| formula | space group | case | method | density of states within about 0.4 eV of the Fermi energy [states/eV per atom] |
|---|---|---|---|---|
| HfAgGe2 | P4/nmm | - | DFT-PBEsol | 0.373 |
| In2MgRh3 | P-3m1 | point defect Pb_In, 1 in 12 | r2SCAN+rVV10+SOC | 0.259 |